{"formula": "Ga dangling bond (backed by three N) with added NH2 near the interface of Al2O3 on Al0.25Ga0.75N(0001)", "case": "0.8 Å into the Al0.25Ga0.75N from interface 1, the Ga face, (0001), of Al0.25Ga0.75N against Al2O3", "xc": "HISS", "remark": "one site in one model; shallow levels aren't counted; a lower structure may be missing; the passivant also bonds to other atoms; its depth differs with its charge", "stable charge with the Fermi level at the VBM of Al0.25Ga0.75N [e]": 2, "stable charge with the Fermi level at the CBM of Al0.25Ga0.75N [e]": 0.00}